Computed values

r²SCANh gives Cs2CdZnAu2Te4 in C222, No. 21 a formation energy per atom of -0.8 eV per atom. hybrid DFT (HSE06) predicts that Ba2SiO3(TeO3) in P212121, No. 19 has a volume of 18 Å³ per atom. DFT (PBEsol) predicts that antifluorite Be2B has a net magnetic moment μ of 0.0 μB/atom. DFT (r2SCAN) gives double perovskite Ba2ScTaO6 a volume of 14 Å³ per atom.